Task: estimate the r²SCAN result for an O atom (neighbours Ga at 1.88 Å (which has 5 O), Ga at 1.89 Å (3 O), Ga at 1.95 Å (6 O); 3.36 Å from the defect) at an O vacancy (charge +1; the missing O was bonded to 2 Ga; nearest metals Ga at 1.9 Å, Ga at 2.9 Å, Ga at 3.1 Å, Ga at 3.4 Å and Ga at 3.5 Å) in amorphous-phase Ga2O3 (remark: a learned potential made the glass; this form is never the stable one in HSE06).
Answer: net s spin on the atom (in its PAW sphere) 0.005 electrons and net p spin on the atom (in its PAW sphere) 0.068 electrons

Task: estimate the r²SCAN result for an O atom (neighbours Ga at 1.79 Å (which has 3 O), In at 2.08 Å (6 O), In at 2.15 Å (5 O); 2.95 Å from the defect) at an O vacancy (charge +1; the missing O was bonded to 1 In and 2 Ga; nearest metals In at 1.5 Å, Ga at 1.8 Å, Ga at 3.5 Å, Ga at 3.5 Å and In at 3.5 Å) in amorphous InGaO_x (In/Ga = 1/1) (remark: a learned potential made the glass; this form is never the stable one in HSE06).
Answer: net s spin on the atom (in its PAW sphere) 0.003 electrons and net p spin on the atom (in its PAW sphere) 0.058 electrons

Task: estimate the HSE06 on r²SCAN geometries result for a Zn atom (neighbours O at 1.89, 1.90, 2.06, 2.22 and 2.39 Å; nearest metal Ga at 2.75 Å; 2.97 Å from the defect) at interstitial H (charge 0; as H on metal; nearest metals Zn at 1.7 Å, Zn at 1.9 Å, Zn at 2.9 Å, Zn at 3.0 Å and Ga at 3.1 Å) in amorphous GaZnO_x (Ga/Zn = 1/2) (remark: a learned potential made the glass; this form is never the stable one in HSE06).
Answer: net s spin on the atom (in its PAW sphere) -0.002 electrons, net p spin on the atom (in its PAW sphere) -0.002 electrons and net d spin on the atom (in its PAW sphere) 0.004 electrons

Task: estimate the HSE06 on r²SCAN geometries result for an In atom (neighbours O at 2.11, 2.17, 2.18, 2.19, 2.21 and 2.23 Å; nearest metal Zn at 2.88 Å; 3.48 Å from the defect) at an O vacancy holding one H (charge 0; as H on metal; the missing O was bonded to 2 In and 2 Zn; nearest metals Zn at 1.9 Å, In at 2.0 Å, Zn at 2.0 Å, In at 2.5 Å and In at 3.5 Å) in a-InGaZnO (In:Ga:Zn = 2:1:3) (remark: a learned potential made the glass; it may ionize in a larger cell; this form is never the stable one in HSE06).
Answer: net s spin on the atom (in its PAW sphere) 0.002 electrons, net p spin on the atom (in its PAW sphere) 0.000 electrons and net d spin on the atom (in its PAW sphere) 0.000 electrons

Task: estimate the r²SCAN result for an O atom (neighbours Ga at 1.85 Å (which has 4 O), Ga at 1.85 Å (3 O), Zn at 2.04 Å (4 O); 2.52 Å from the defect) at an O vacancy (charge +1; the missing O was bonded to 2 Ga and 2 Zn; nearest metals Ga at 1.7 Å, Zn at 2.0 Å, Ga at 2.5 Å, Zn at 2.7 Å and Zn at 2.9 Å) in amorphous GaZnO_x (Ga/Zn = 1/1) (remark: a learned potential made the glass; this form is never the stable one in HSE06).
Answer: net s spin on the atom (in its PAW sphere) 0.009 electrons and net p spin on the atom (in its PAW sphere) 0.057 electrons

Task: estimate the r²SCAN result for a Ga atom (neighbours O at 1.90, 1.92, 1.97 and 2.01 Å; nearest metal Ga at 2.90 Å; 1.92 Å from the defect) with the most spin in its sphere at an O vacancy (charge +1; the missing O was bonded to 3 Ga; nearest metals Ga at 1.7 Å, Ga at 1.9 Å, Ga at 2.2 Å, Ga at 3.4 Å and Ga at 3.5 Å) in amorphous InGaO_x (In/Ga = 1/5) (remark: a learned potential made the glass; this form is never the stable one in HSE06).
Answer: net s spin on the atom (in its PAW sphere) 0.066 electrons, net p spin on the atom (in its PAW sphere) 0.077 electrons and net d spin on the atom (in its PAW sphere) 0.012 electrons

Task: estimate the LAK on r²SCAN geometries result for an H atom (neighbours Zn at 1.75 Å (which has 5 O); nearest O at 2.28 and 2.49 Å) with the most spin in its sphere at interstitial H (charge 0; as H on metal; nearest metals Zn at 1.7 Å, Zn at 2.3 Å, In at 2.7 Å, Ga at 2.7 Å and Zn at 3.0 Å) in amorphous In-Ga-Zn oxide (In:Ga:Zn = 1:1:2) (remark: a learned potential made the glass; this form is never the stable one in HSE06).
Answer: net s spin on the atom (in its PAW sphere) 0.259 electrons

Q: What does r²SCAN give for a Ga atom (neighbours O at 1.87, 1.91 and 1.92 Å; nearest metal Zn at 2.99 Å; 1.64 Å from the defect) with the most spin in its sphere at an O vacancy (charge +1; the missing O was bonded to 2 Ga and 1 Zn; nearest metals Ga at 1.6 Å, Zn at 2.6 Å, Ga at 2.7 Å, Ga at 2.9 Å and Ga at 3.1 Å) in a-InGaZnO (In:Ga:Zn = 1:2:1) (remark: a learned potential made the glass; this form is never the stable one in HSE06)?
A: The net s spin on the atom (in its PAW sphere) is 0.159 electrons, the net p spin on the atom (in its PAW sphere) is 0.117 electrons and the net d spin on the atom (in its PAW sphere) is 0.006 electrons.

Q: What does HSE06 on r²SCAN geometries give for an In atom (neighbours O at 2.07, 2.09, 2.18, 2.21 and 2.28 Å; nearest metal Zn at 3.08 Å; 5.03 Å from the defect) at an O vacancy (charge +1; the missing O was bonded to 3 In and 2 Zn; nearest metals Zn at 1.8 Å, In at 2.2 Å, In at 2.4 Å, Zn at 2.5 Å and In at 2.7 Å) in amorphous InZnO_x (In/Zn = 1/2) (remark: a learned potential made the glass; it may ionize in a larger cell; this form is never the stable one in HSE06)?
A: The net s spin on the atom (in its PAW sphere) is 0.001 electrons, the net p spin on the atom (in its PAW sphere) is 0.000 electrons and the net d spin on the atom (in its PAW sphere) is 0.000 electrons.

Q: What does LAK on r²SCAN geometries give for an In atom (neighbours O at 2.14, 2.22, 2.23, 2.24, 2.26 and 2.29 Å; nearest metal Zn at 2.91 Å; 4.82 Å from the defect) at an O vacancy (charge +1; the missing O was bonded to 1 In and 2 Zn; nearest metals Zn at 1.7 Å, Zn at 1.9 Å, In at 2.4 Å, In at 3.4 Å and Zn at 3.6 Å) in amorphous In-Zn oxide (In:Zn = 1:1) (remark: a learned potential made the glass; it may ionize in a larger cell; this form is never the stable one in HSE06)?
A: The net s spin on the atom (in its PAW sphere) is 0.003 electrons, the net p spin on the atom (in its PAW sphere) is 0.000 electrons and the net d spin on the atom (in its PAW sphere) is 0.000 electrons.

Task: estimate the HSE06 on r²SCAN geometries result for an In atom (neighbours O at 2.11, 2.12, 2.16, 2.16 and 2.21 Å; nearest metal Ga at 3.02 Å; 2.36 Å from the defect) at an O vacancy holding two H (charge +1; as H2; the missing O was bonded to 1 In, 2 Ga and 1 Zn; nearest metals Ga at 2.1 Å, Ga at 2.3 Å, In at 2.4 Å, Zn at 2.8 Å and Ga at 3.4 Å) in a-InGaZnO (In:Ga:Zn = 2:3:1) (remark: a learned potential made the glass; this form is never the stable one in HSE06).
Answer: net s spin on the atom (in its PAW sphere) 0.019 electrons, net p spin on the atom (in its PAW sphere) 0.016 electrons and net d spin on the atom (in its PAW sphere) 0.007 electrons

Q: What does HSE06 on r²SCAN geometries give for a Zn atom (neighbours O at 1.93, 1.95, 1.97 and 2.07 Å; nearest metal Zn at 2.77 Å; 2.82 Å from the defect) at an O vacancy (charge +1; the missing O was bonded to 1 Ga and 2 Zn; nearest metals Zn at 1.7 Å, Zn at 1.8 Å, Ga at 2.5 Å, Zn at 2.7 Å and Zn at 2.8 Å) in amorphous GaZnO_x (Ga/Zn = 1/5) (remark: a learned potential made the glass; this form is never the stable one in HSE06)?
A: The net s spin on the atom (in its PAW sphere) is -0.003 electrons, the net p spin on the atom (in its PAW sphere) is -0.002 electrons and the net d spin on the atom (in its PAW sphere) is 0.008 electrons.

Q: What does r²SCAN give for an O atom (neighbours Ga at 1.84 Å (which has 3 O), Ga at 1.93 Å (5 O), In at 2.14 Å (5 O); 5.65 Å from the defect) at an O vacancy holding one H (charge 0; as H on metal; the missing O was bonded to 1 Ga and 3 Zn; nearest metals Ga at 1.8 Å, Zn at 2.0 Å, Zn at 2.0 Å, Zn at 2.6 Å and In at 3.3 Å) in amorphous In-Ga-Zn oxide (In:Ga:Zn = 1:3:6) (remark: a learned potential made the glass; this form is never the stable one in HSE06)?
A: The net s spin on the atom (in its PAW sphere) is 0.006 electrons and the net p spin on the atom (in its PAW sphere) is 0.078 electrons.

Q: What does r²SCAN give for a Zn atom (neighbours O at 1.88, 1.92, 1.98 and 2.18 Å; nearest metal In at 3.00 Å; 1.92 Å from the defect) at an O vacancy (charge +1; the missing O was bonded to 1 In and 3 Zn; nearest metals Zn at 1.9 Å, Zn at 2.0 Å, In at 2.2 Å, Zn at 2.4 Å and Ga at 3.4 Å) in amorphous-phase InGaZnO4 (remark: a learned potential made the glass; it may ionize in a larger cell; this form is never the stable one in HSE06)?
A: The net s spin on the atom (in its PAW sphere) is 0.007 electrons, the net p spin on the atom (in its PAW sphere) is 0.005 electrons and the net d spin on the atom (in its PAW sphere) is 0.003 electrons.

Q: What does r²SCAN give for an In atom (neighbours O at 2.08, 2.10, 2.16, 2.32 and 2.33 Å; nearest metal In at 3.21 Å; 2.06 Å from the defect) at an O vacancy (charge +1; the missing O was bonded to 3 In; nearest metals In at 1.9 Å, In at 2.1 Å, In at 2.3 Å, In at 3.4 Å and In at 3.4 Å) in amorphous InGaO_x (In/Ga = 2/1) (remark: a learned potential made the glass; this form is never the stable one in HSE06)?
A: The net s spin on the atom (in its PAW sphere) is 0.022 electrons, the net p spin on the atom (in its PAW sphere) is 0.020 electrons and the net d spin on the atom (in its PAW sphere) is 0.012 electrons.

Task: estimate the HSE06 on r²SCAN geometries result for an O atom (neighbours Ga at 1.79 Å (which has 3 O), Zn at 1.90 Å (4 O), In at 2.08 Å (6 O); 3.0 Å from the defect) at an O vacancy (charge +1; the missing O was bonded to 1 In, 1 Ga and 2 Zn; nearest metals Ga at 1.8 Å, In at 2.3 Å, Zn at 2.3 Å, Zn at 2.5 Å and Zn at 3.4 Å) in a-InGaZnO (In:Ga:Zn = 4:1:1) (remark: a learned potential made the glass; it may ionize in a larger cell; this form is never the stable one in HSE06).
Answer: net s spin on the atom (in its PAW sphere) 0.006 electrons and net p spin on the atom (in its PAW sphere) 0.041 electrons

Task: estimate the HSE06 on r²SCAN geometries result for an In atom (neighbours O at 2.11, 2.13, 2.13, 2.28, 2.32 and 2.38 Å; nearest metal Ga at 3.06 Å; 5.18 Å from the defect) at an O vacancy (charge +1; the missing O was bonded to 1 In, 1 Ga and 1 Zn; nearest metals Ga at 1.8 Å, Zn at 1.9 Å, In at 2.4 Å, Zn at 3.3 Å and Zn at 3.4 Å) in a-InGaZnO (In:Ga:Zn = 2:1:2) (remark: a learned potential made the glass; this form is never the stable one in HSE06).
Answer: net s spin on the atom (in its PAW sphere) 0.001 electrons, net p spin on the atom (in its PAW sphere) 0.000 electrons and net d spin on the atom (in its PAW sphere) 0.000 electrons

Q: What does HSE06 on r²SCAN geometries give for a Ga atom (neighbours O at 1.82, 1.95, 1.96, 2.01 and 2.10 Å; nearest metal Ga at 3.00 Å; 5.12 Å from the defect) at an O vacancy (charge +1; the missing O was bonded to 3 Ga; nearest metals Ga at 1.7 Å, Ga at 2.4 Å, Zn at 3.3 Å, Zn at 3.4 Å and Ga at 3.5 Å) in amorphous GaZnO_x (Ga/Zn = 2/1) (remark: a learned potential made the glass; this form is never the stable one in HSE06)?
A: The net s spin on the atom (in its PAW sphere) is 0.001 electrons, the net p spin on the atom (in its PAW sphere) is 0.001 electrons and the net d spin on the atom (in its PAW sphere) is 0.000 electrons.

Q: What does LAK on r²SCAN geometries give for a Zn atom (neighbours O at 1.91, 1.96, 2.02 and 2.18 Å; H at 1.74 Å; nearest metal Zn at 2.65 Å; 1.74 Å from the defect) at interstitial H (charge 0; as H on metal; nearest metals Zn at 1.7 Å, Zn at 2.2 Å, Zn at 2.6 Å, In at 2.6 Å and Zn at 2.6 Å) in amorphous InZnO_x (In/Zn = 1/5) (remark: a learned potential made the glass; this form is never the stable one in HSE06)?
A: The net s spin on the atom (in its PAW sphere) is 0.001 electrons, the net p spin on the atom (in its PAW sphere) is 0.002 electrons and the net d spin on the atom (in its PAW sphere) is 0.066 electrons.

Task: estimate the r²SCAN result for an O atom (neighbours Ga at 1.88 Å (which has 5 O), Ga at 1.89 Å (4 O), Ga at 1.90 Å (3 O); 2.93 Å from the defect) at an O vacancy (charge +1; the missing O was bonded to 1 In and 2 Ga; nearest metals Ga at 1.8 Å, Ga at 2.0 Å, In at 3.1 Å, Ga at 3.2 Å and Zn at 3.3 Å) in a-InGaZnO (In:Ga:Zn = 1:4:1) (remark: a learned potential made the glass; this form is never the stable one in HSE06).
Answer: net s spin on the atom (in its PAW sphere) 0.007 electrons and net p spin on the atom (in its PAW sphere) 0.038 electrons

Task: estimate the HSE06 on r²SCAN geometries result for a Zn atom (neighbours O at 1.94, 1.94 and 1.98 Å; nearest metal Zn at 2.93 Å; 1.85 Å from the defect) with the most spin in its sphere at an O vacancy (charge +1; the missing O was bonded to 1 In and 3 Zn; nearest metals Zn at 1.9 Å, Zn at 2.0 Å, Zn at 2.4 Å, In at 2.6 Å and Zn at 3.1 Å) in amorphous In-Zn oxide (In:Zn = 1:3) (remark: a learned potential made the glass; it may ionize in a larger cell; this form is never the stable one in HSE06).
Answer: net s spin on the atom (in its PAW sphere) 0.039 electrons, net p spin on the atom (in its PAW sphere) 0.034 electrons and net d spin on the atom (in its PAW sphere) 0.004 electrons

Task: estimate the HSE06 on r²SCAN geometries result for an In atom (neighbours O at 2.07, 2.12, 2.20, 2.25, 2.39 and 2.57 Å; nearest metal Zn at 3.11 Å; 3.91 Å from the defect) at an O vacancy holding two H (charge +1; as two H on metals; the missing O was bonded to 2 In and 2 Zn; nearest metals Zn at 2.0 Å, In at 2.0 Å, Zn at 2.2 Å, In at 2.9 Å and Ga at 3.0 Å) in a-InGaZnO (In:Ga:Zn = 1:1:4) (remark: a learned potential made the glass; the structure isn't a minimum in HSE06; this form is never the stable one in HSE06).
Answer: net s spin on the atom (in its PAW sphere) -0.002 electrons, net p spin on the atom (in its PAW sphere) -0.001 electrons and net d spin on the atom (in its PAW sphere) 0.001 electrons

Task: estimate the HSE06 on r²SCAN geometries result for a Zn atom (neighbours O at 1.85, 1.88 and 1.93 Å; nearest metal Ga at 2.78 Å; 2.17 Å from the defect) at an O vacancy (charge +1; the missing O was bonded to 1 In and 2 Zn; nearest metals In at 2.0 Å, Zn at 2.1 Å, Zn at 2.2 Å, In at 3.3 Å and Ga at 3.5 Å) in a-InGaZnO (In:Ga:Zn = 3:1:2) (remark: a learned potential made the glass; this form is never the stable one in HSE06).
Answer: net s spin on the atom (in its PAW sphere) 0.004 electrons, net p spin on the atom (in its PAW sphere) 0.012 electrons and net d spin on the atom (in its PAW sphere) 0.008 electrons

Task: estimate the r²SCAN result for an In atom (neighbours O at 2.18, 2.19, 2.21, 2.24 and 2.26 Å; nearest metal Zn at 3.16 Å; 4.48 Å from the defect) at interstitial H (charge 0; as H on metal; nearest metals Zn at 1.8 Å, Zn at 1.8 Å, Zn at 1.8 Å, In at 2.9 Å and Zn at 3.3 Å) in a-InGaZnO (In:Ga:Zn = 5:1:6) (remark: a learned potential made the glass; the structure isn't a minimum in HSE06; this form is never the stable one in HSE06).
Answer: net s spin on the atom (in its PAW sphere) -0.002 electrons, net p spin on the atom (in its PAW sphere) 0.000 electrons and net d spin on the atom (in its PAW sphere) 0.001 electrons